First-principles data

formula & system & method & remark & result \\
\hline
Al-terminated D513 Cu2Al3(0001) with a flat, clean surface & termination with the outermost layer 0.95 Å above the (Cu) layer beneath it, primitive surface unit cell & PBEsol + Boltzmann transport & the same calculation in r2SCAN missed its lab check on pure metals & fraction of drift momentum lost in surface scattering, 1 - p (0 if specular) 0.518; one surface's contribution to (ρ − ρ_0)d in a thick film 13.97 μΩ cm nm; unrelaxed 1 − p, with p the Fuchs specularity parameter (0 for specular reflection) 0.516; surface-scattering contribution to the resistivity–thickness product per surface, thick-film limit, for fully diffuse scattering (p = 0) 26.99 μΩ cm nm \\
fcc-Ir(110) + 1 F adatom/cell & slab cell with in-plane area A = 125 Å^2 & PBEsol + Boltzmann transport & the same calculation in r2SCAN missed its lab check & fraction of drift momentum lost in surface scattering, 1 - p (0 if specular) 0.548; direction-averaged (ρ − ρ_bulk)·d per surface of a thick film 3.81 μΩ cm nm; (ρ − ρ_bulk)·d per surface of a thick film, current parallel to [1-10] 2.85 μΩ cm nm; (ρ − ρ_bulk)·d per surface of a thick film, current parallel to [001] 4.77 μΩ cm nm; σ_d (diffuse scattering, per defect) 7.5 Å²; rise in ρd above the clean-surface value, normalised to one defect per nm² 0.52 μΩ cm nm \\
bcc W(100) with an ordered adlayer of one H atom per primitive surface cell & (1×1) slab & PBEsol + Boltzmann transport & the same calculation in r2SCAN missed its lab check; the bare face reconstructs in a wider cell; the layer's order was imposed; the layer has no moiré or disorder to scatter from & fraction of drift momentum lost in surface scattering, 1 - p (0 if specular) 0.761; one surface's contribution to (ρ − ρ_0)d in a thick film 13.18 μΩ cm nm \\
Pnma Rh2Si(010) with one adsorbed Cl atom per cell & 80 Å² surface cell & PBEsol + Boltzmann transport & the same calculation in r2SCAN missed its lab check on pure metals; a wider cell would probably scatter more & fraction of drift momentum lost in surface scattering, 1 - p (0 if specular) 0.665; direction-averaged (ρ − ρ_bulk)·d per surface of a thick film 15.10 μΩ cm nm; (ρ − ρ_bulk)·d per surface of a thick film, current parallel to [100] 20.19 μΩ cm nm; (ρ − ρ_bulk)·d per surface of a thick film, current parallel to [001] 10.02 μΩ cm nm; σ_d (diffuse scattering, per defect) 18.5 Å²; rise in ρd above the clean-surface value, normalised to one defect per nm² 4.21 μΩ cm nm \\
SiC-capped bcc Mo(100), thin cap generated by melt-quench & 44 atoms/nm² layer, averaged over 2 samples, 159 Å² surface cell & PBEsol + Boltzmann transport & the same calculation in r2SCAN missed its lab check; a learned potential made the layer; the bare face reconstructs in this cell & fraction of drift momentum lost in surface scattering, 1 - p (0 if specular) 0.594; one surface's contribution to (ρ − ρ_0)d in a thick film 7.28 μΩ cm nm \\
Al-terminated L12 Al3Sc(100) with one adsorbed F atom per cell & slab cell with in-plane area A = 134 Å^2 & r²SCAN + Boltzmann transport & this method missed its lab check on pure metals & fraction of drift momentum lost in surface scattering, 1 - p (0 if specular) 0.233; one surface's contribution to (ρ − ρ_0)d in a thick film 6.24 μΩ cm nm; σ_d (diffuse scattering, per defect) 28.6 Å²; rise in ρd above the clean-surface value, normalised to one defect per nm² 7.68 μΩ cm nm \\
CsCl-type NiAl(110) capped with a thin melt-quenched SiO2 layer & 39 atoms/nm² layer, averaged over 2 samples, 93 Å² surface cell & r²SCAN + Boltzmann transport & this method missed its lab check on pure metals; a learned potential made the layer & fraction of drift momentum lost in surface scattering, 1 - p (0 if specular) 0.606; direction-averaged (ρ − ρ_bulk)·d per surface of a thick film 8.40 μΩ cm nm; (ρ − ρ_bulk)·d per surface of a thick film, current parallel to [001] 6.45 μΩ cm nm; (ρ − ρ_bulk)·d per surface of a thick film, current parallel to [1-10] 10.35 μΩ cm nm \\
L12 Al3Lu(111) with one adsorbed F atom per cell & 120 Å² surface cell & PBEsol + Boltzmann transport & the same calculation in r2SCAN missed its lab check on pure metals & fraction of drift momentum lost in surface scattering, 1 - p (0 if specular) 0.654; one surface's contribution to (ρ − ρ_0)d in a thick film 13.86 μΩ cm nm; σ_d (diffuse scattering, per defect) 3.8 Å²; rise in ρd above the clean-surface value, normalised to one defect per nm² 0.80 μΩ cm nm \\